First-principles data

C<sub>2</sub>Zr<sub>3</sub> (012) surface (space group Fddd, No. 70) | DFT (r2SCAN) | surface energy: 2.17 J/m²
Ag<sub>7</sub>InO<sub>28</sub>P<sub>8</sub> (space group C2, No. 5) | DFT (r2SCAN) | modulus of elasticity in shear: 32 GPa | modulus of elasticity in tension: 87 GPa
Zr5Sn3Se (space group P63/mcm), (0001) surface | DFT (r2SCAN) | surface energy: 1.43 J/m²
HfB (space group Cmcm), (010) surface | DFT (r2SCAN) | vacuum work function: 3.49 eV